Simulation summary

[PBE0] ordered NaLiMg0.5Zn0.5Te2 (space group Cm): calculated energy gap = 2.68 eV
[r²SCAN] TlPbI2Br (space group Pmmm): mean atomic volume = 43.1 Å³/atom
[CHGNet 0.3.0 (machine-learned potential)] Mg3CdN2O (space group P4/mmm): bulk modulus = 107 GPa
[GGA-PBEsol] Cs2RhCl5 (space group P4/mmm): mean atomic volume = 31.7 Å³/atom
[MACE-MPA-0 (machine-learned potential)] Ni5Co2Sn (space group I4/mmm): stiffness matrix element C44 = 100.6 GPa, Poisson's ratio (Hill) = 0.300
[r²SCAN] Al6Si5 (space group R-3c), under uniaxial strain of -1% in the [0001] direction: me* = 0.36 m0
[PET-MAD-S 1.6 (machine-learned potential)] Ca2PtPdPb4 (space group Amm2) (remark: doubtful: it relaxed to a cell whose proportions differ from the given one's by over 8%): bulk modulus = 56 GPa
[r2SCAN-L] Zr2MnIr2RhAl2 (space group P-4m2) (remark: doubtful: it includes the strain energy of another functional's geometry): formation energy = -0.81 eV per atom
[r²SCAN] ordered Cd0.75Zn0.25S0.25Se0.75 (space group P3m1), uniaxially strained by +1.5% along [1-100], zero transverse strain: elastic strain energy = 1.078 meV per atom, stress along the uniaxial loading direction (positive for tension) = 1.103 GPa
[r²SCAN] CoAu2AgIn (space group P3m1) (remark: doubtful: it includes the strain energy of another functional's geometry): formation energy = 0.14 eV per atom
[HSE] Mn2Rh3Ge (space group P-3m1): average DOS within approximately ±0.2 eV of the Fermi level = 0.177 states/eV per atom, spin polarization around the Fermi energy = 16.68 %, maximum site-projected spin moment = 4.177 Bohr magnetons
[optB88-vdW] chromium titanium aluminum carbide (space group P6_3/mmc): magnetic moment per atom = 0.22 μB per atom
[DFT-LDA] Hf4Zr2CoBi2 (space group Amm2): mean atomic volume = 20.5 Å³/atom
[SevenNet-0 (machine-learned potential)] Co8NiAg (space group P3m1), +3% biaxial strain in the (11-20) plane: mean atomic volume = 12.2 Å³/atom
[GGA-PBEsol] modified spinel magnesium orthosilicate: me* = 0.39 m0
[MACE-MPA-0 (machine-learned potential)] MoPd3 (space group R-3m): formation energy = -0.06 eV per atom